Computed values

* bare TiSi$_2$(001) (C54 phase) vs OH-terminated amorphous SiO$_2$ (4.1 groups/nm²), initial uptake of tricarbonyl(trimethylenemethane)ruthenium after the inhibitor pyridine (100 Pa; a layer with a one-molecule gap in each cell wherever it stays), precursor at 10 Pa: transition-state theory on r²SCAN+rVV10 (no better than guessing on published processes) (remark: this method missed its lab check on sticking probabilities; first steps on ideal surfaces, not a film's selectivity; one patch of a glass that a learned potential made; the limits are for a further step that takes 1 s or no time; the reference surface relaxed to a lower form; the slab has a lower form; this approach missed its lab check on selectivity; uptake on TiSi2(001) is rough) lower limit of log10 of the uptake rate on TiSi2(001) over that on SiO2 (250 °C) -12.4, lower limit of log10 of the uptake rate on TiSi2(001) over that on SiO2 (350 °C) -10.5, upper limit of log10 of the uptake rate on TiSi2(001) over that on SiO2 (250 °C) -10.9, upper limit of log10 of the uptake rate on TiSi2(001) over that on SiO2 (350 °C) -7.2